DFT results

Q: What does HSE06 hybrid DFT give for a chalcopyrite CuBSe2(110) slab (I-42d) (5.6 Å film)?
A: The computed energy gap is 1.90 eV.

Task: estimate the HSE06 hybrid DFT result for TiMnO4 (P2/c) (remark: not the ground state).
Answer: mean atomic volume 9.6 Å³/atom

Task: estimate the r²SCAN+rVV10 result for LaPdCuSn2 (P4/nmm).
Answer: DOS within ~0.2 eV of EF 0.400 states/eV per atom

Task: estimate the EAM (force field) result for Ag5CuAu (P2/m).
Answer: compression modulus 113 GPa

Q: What does r2SCAN meta-GGA give for Sc6RuTeSe (P-6)?
A: The ρ is 5.040 g/cm³, the average nearest-neighbor distance is 2.813 Å, the lattice parameter a is 7.607 Å, the c lattice constant is 3.796 Å, the average distance between Se and its 9 nearest neighbours is 2.941 Å and the average distance between Te and its 9 nearest neighbours is 3.038 Å.

Q: What does HSEsol give for a neutral Se-site vacancy (v_Se) in Mo3VS6Se2 (P-6m2) (36-atom cell)?
A: The computed HOMO-LUMO energy gap ΔEHL is 0.000 eV.

Q: What does vdW-DF2 give for Nb substituting for Si in SiTe2 (C2/c) (1 in 12)?
A: The net spin magnetization integrated over the cell is 0.978 μ_B and the maximum atom-resolved spin moment is 0.584 μ_B.

Q: What does r2SCAN meta-GGA give for a KCrOsO6(11-20) slab (P312) (5.1 Å film) (remark: not the ground state)?
A: The average nearest-neighbor distance is 1.842 Å, the vertical distance between the film's topmost and bottommost nuclei is 6.098 Å and the minimum distance between any two atoms is 1.573 Å.

Q: What does HISS give for the (11-20) surface of MoCo3Si5 (P3m1) (7.5 Å film) (remark: doubtful: it includes the strain energy of another functional's geometry)?
A: The γ_surf is 2.38 J/m^2.

Task: estimate the SevenNet-0 (machine-learned potential) result for Ag2NiGaF8 (Cmmm) (remark: without LO-TO splitting).
Answer: maximum zone-center phonon frequency (no LO-TO splitting) 466 cm-1

Q: What does HSE06 hybrid DFT give for neutral Co on the Si site (Co_Si) in CaCo2SiP (I4mm) (25-atom cell)?
A: The DOS within ~0.4 eV of EF is 0.255 states/eV per atom.

Q: What does optB86b-vdW give for a C dopant on an O site (C_O) (site 1 of 2) in zinc tantalate (P42/mnm) (8.33% C)?
A: The net spin magnetization integrated over the cell is 2 μ_B and the maximum atom-resolved spin moment is 0.711 μ_B.

Q: What does HSE06 hybrid DFT give for potassium manganese chloride (P-1)?
A: The computed widest DOS gap near the Fermi level EF is 5.516 eV, the computed HOMO-LUMO energy gap ΔEHL is 5.516 eV and the maximum atom-resolved spin moment is 4.461 μ_B.
Experiment gives KMnCl3 (orthorhombic, Pnma) an ordered moment of 3.78 μB (for Mn, 1.4 K).

Task: estimate the DFT-LDA result for a neutral Se interstitial in Ge4SSe3 (Pm) (32-atom cell, from the pure elements).
Answer: defect formation energy 1.74 eV

Q: What does optB88-vdW give for a Ta3W2Ru(101) slab (P4/mmm) (12.1 Å film)?
A: The E_vac − EF is 4.05 eV.

Task: estimate the r2SCAN meta-GGA result for Ba3Fe2O8 (R-3m) (remark: doubtful: the average over energy may be far from the value at the Fermi level itself, and can even change the other way).
Answer: DOS within ~0.4 eV of EF 0.456 states/eV per atom

Q: What does r²SCAN+SOC give for a Sc3Pd2Cu(10-10) slab (P-3m1) (4.0 Å film)?
A: The DOS within ~0.2 eV of EF is 0.899 states/eV per atom.

Task: estimate the mBEEF result for W substituting for Nb (next to 4 Mo and 4 Rh) in Nb4Mo3Rh (Pmmm) (1 in 16) (remark: doubtful: it includes the strain energy of another functional's geometry).
Answer: energy of substitution 0.78 eV

Q: What does DFT (PBEsol) give for KLi2LuSb2 (P-3m1)?
A: The mean atomic volume is 26.0 Å³/atom.

Task: estimate the r²SCAN+rVV10 result for a CaMg2Cu4(100) slab (I4/mmm) (16.4 Å film).
Answer: DOS within ~0.2 eV of EF 0.372 states/eV per atom

Q: What does DFT-LDA give for the (100) surface of SrHfPt (P4/nmm) (4.7 Å film) (remark: doubtful: it includes the strain energy of another functional's geometry)?
A: The γ_surf is 1.30 J/m^2.

Q: What does DFT (PBEsol) give for Cs2AgF5 (P4/mmm)?
A: The C44 is 8.01 GPa and the VRH Poisson's ratio is 0.313.

Q: What does HSE06 hybrid DFT give for a neutral S interstitial in BaMgSiS4 (P21/m) (28-atom cell)?
A: The computed widest DOS gap near the Fermi level EF is 3.912 eV and the computed HOMO-LUMO energy gap ΔEHL is 3.912 eV.

Task: estimate the DFT (PBEsol) result for a Ni dopant on a Si site (Ni_Si) in fluorite-type cobalt disilicide (Fm-3m) (1 in 32).
Answer: energy of substitution 1.38 eV